First-principles data

magnesium zirconium nitride (MgZr₄N₅) in I4/m, no. 87 (face: (3 1 0), rich: N) was studied in PBEsol, where its surface formation energy of the most stable termination of the (310) facet at the upper limit of the nitrogen chemical potential equals 1.54 J/m^2.